Computed values

| formula | symmetry | system | method | remark | theoretical energy gap [eV] | lab value |
|---|---|---|---|---|---|---|
| InSiO3 | P-31m | (11-20) surface, d_slab = 9.5 Å | r2SCAN+D4 | - | 3.00 | - |
| AuAgCs2Br6 | I4/mmm | - | HSE06@PBE | - | 1.26 | - |
| In3Mg4 | P63/m | (0001) surface, d_slab = 10.6 Å | DFT (r2SCAN) | - | 0.00 | - |
| MgBa3Ge2 | Ibam | (0 1 0) surface, d_slab = 15.3 Å | DFT-PBEsol | doubtful: the gap is so narrow that the bands may be crossed or inverted | 0.06 | - |
| AlPd2Ba | Pmmn | (0 1 0) surface, d_slab = 10.4 Å | v2-sregTM | - | 0.00 | - |
| LiRbSe | P4/nmm | (1 0 0) surface, d_slab = 11.4 Å | SCAN | - | 2.61 | - |
| Zn5Ir4 | I4/mmm | (1 1 0) surface, d_slab = 5.6 Å | hybrid DFT (HSE06) | - | 0.00 | - |
| VTiO4 | P21/m | (0 1 0) surface, d_slab = 11.0 Å | DFT (r2SCAN) | - | 0.25 | - |
| Ag2GeSTe2 | Cmc21 | (0 1 0) surface, d_slab = 10.9 Å | TM | - | 0.61 | - |
| RhYMg | P-62m | (10-10) surface, d_slab = 12.5 Å | r2SCAN+SOC | - | 0.00 | - |
| SnGe | Pmma | (0 0 1) surface, slab thickness 6.2 Å, H-passivated | hybrid DFT (HSE06) | - | 1.38 | - |
| AuNaC2 | P4/mmm | - | DFT (r2SCAN) | - | 1.30 | - |
| L12 TiIr3 | Pm-3m | (311) surface, 5.8 Å film | r2SCAN+SOC | - | 0.00 | - |
| ZnRh2Ba | R-3m | (11-20) surface, d_slab = 6.6 Å | hybrid DFT (HSE06) | - | 0.00 | - |
| AlAgO2 | I-42d | (1 1 0) surface, d_slab = 7.0 Å | HISS | - | 3.55 | bulk AlAgO2 (β, cristobalite type): band gap = 2.83 eV |
| CaCsSbBr6 | P312 | - | HISS | - | 4.14 | - |
| InCaF6 | Fm-3m | (0 0 1) surface, d_slab = 8.6 Å | r2SCAN+D3(BJ) | - | 0.00 | - |
| TlAgI2 | I4/mcm | - | hybrid DFT (HSE06) | - | 2.24 | - |
| Zr5S2 | C2/c | (001) surface, 6.4 Å film | DFT (LDA) | - | 0.00 | - |
| ZnAgPO4 | I-4 | (1 0 0) surface, d_slab = 7.7 Å | HSEsol | - | 3.81 | - |
| Ca2Au6Sb | - | (10-10) film, about 11 Å thick (on the ordered crystal's own axes), with Cu for the outermost Au | HSE12s | - | 0.00 | - |
| Fe4PdNi7 | P-1 | (001) surface, 18.4 Å film | hybrid DFT (HSE06) | - | 0.00 | - |
| WVSi4 | P4/mmm | - | hybrid DFT (HSE06) | - | 0.00 | - |
| GeSi3 | Pmmn | (0 0 1) surface, slab thickness 5.5 Å, H-passivated | DFT-PBEsol | - | 1.93 | - |